DFT results

DFT (PBEsol) run on tetragonal Ba2 Ir1 N1 Zn1 (P4/mmm), [110] axis strained uniaxially by +1% finished: density of states within about 0.2 eV of the Fermi level = 0.447 states/eV per atom, energy relative to the unstrained cell = 0.232 meV/atom, uniaxial stress, positive in tension = 0.281 GPa
HSE06 hybrid DFT run on rhombohedral Cr1 N1 Y2 (R-3m), under biaxial strain of +3% in the (0001) plane, other dimensions fixed finished: density of states within about 0.2 eV of the Fermi level = 0.280 states/eV per atom, spin polarisation near the Fermi level = 11.11 %, largest spin moment on one atom = 4.430 μB, energy relative to the unstrained cell = 22.41 meV/atom, mean in-plane stress, positive in tension = 5.490 GPa
WC run on tetragonal Ru3 Ta4 W1 (I4/mmm) finished: density of states within about 0.2 eV of the Fermi level = 0.833 states/eV per atom
WC run on cubic Mo1 Nb1 Pd1 Ta1 (F-43m) finished: density of states within about 0.2 eV of the Fermi level = 1.118 states/eV per atom, mean Fermi velocity = 3.439 10⁵ m/s
PBEsol+SOC run on tetragonal Ge1 Ti2 (I4/mmm) finished: density of states within about 0.2 eV of the Fermi level = 0.697 states/eV per atom, mean Fermi velocity = 2.212 10⁵ m/s
DFT (PBEsol) run on rhombohedral AgInSe2 (silver indium diselenide) (R-3m), (11-20)-plane biaxial strain: +0.75% finished: density of states within about 0.2 eV of the Fermi level = 0.376 states/eV per atom, mean Fermi velocity = 4.605 10⁵ m/s, energy relative to the unstrained cell = 0.756 meV/atom, mean in-plane stress, positive in tension = 0.751 GPa
r2SCAN+SOC run on cubic Mn3 Ni1 (Pm-3m) (remark: doubtful: a missing or small moment may come from starting with too little spin, or none) finished: density of states within about 0.2 eV of the Fermi level = 1.211 states/eV per atom
DFT-LDA run on hexagonal C2 S1 Se1 V4 (P-6m2), same cell size and shape as Ti4C2SSe finished: density of states within about 0.2 eV of the Fermi level = 0.762 states/eV per atom
HSE06 hybrid DFT run on cubic Ni1 Pd1 Si1 Ti1 (F-43m) finished: density of states within about 0.2 eV of the Fermi level = 0.373 states/eV per atom, mean Fermi velocity = 4.491 10⁵ m/s
HSE12s run on orthorhombic platinum monogermanide, (001)-plane biaxial strain: -1.5% finished: density of states within about 0.2 eV of the Fermi level = 0.191 states/eV per atom, energy relative to the unstrained cell = 6.005 meV/atom, mean in-plane stress, positive in tension = -4.114 GPa
PBEsol+SOC run on hexagonal Pt2Si (diplatinum silicide) (P-62m) finished: density of states within about 0.2 eV of the Fermi level = 0.216 states/eV per atom
SG4 run on hexagonal Al1 Cu2 Ge1 La2 (P-6m2) finished: density of states within about 0.2 eV of the Fermi level = 0.845 states/eV per atom